Calculated properties

transition-state theory on HSE06-D3(BJ) on r2SCAN+rVV10 geometries run on one F atom on free-standing graphene with a four-atom hole (one C and its three neighbours) whose 6 rim atoms each carry one H (remark: not checked against measurements; only between two bound sites, not for getting free; leaving the opening costs more; rough, by a factor of ten or more; no tunnelling) finished: log10 of the rate of crossing the barrier through the sheet in s⁻¹ (from where it lands, 25 °C) = -1.7, log10 of the rate of crossing the barrier through the sheet in s⁻¹ (from where it lands, 400 °C) = 6.6
transition-state theory on r2SCAN+rVV10 run on one Br atom on free-standing 1H-MoS₂ monolayer containing one O_S substitution in the upper S sublayer (remark: not checked against measurements; bonds of the sheet break open; new bonds form within the sheet; the atom probably desorbs more easily than it passes; rough, by a factor of ten or more; no tunnelling) finished: log10 of the rate of crossing the barrier through the sheet in s⁻¹ (from where it lands from above, 25 °C) = -132.0, log10 of the prefactor for crossing the barrier through the sheet in s⁻¹ (from where it lands from above, 25 °C) = 11.0, log10 of the rate of crossing the barrier through the sheet in s⁻¹ (from where it lands from above, 400 °C) = -52.3, log10 of the prefactor for crossing the barrier through the sheet in s⁻¹ (from where it lands from above, 400 °C) = 11.0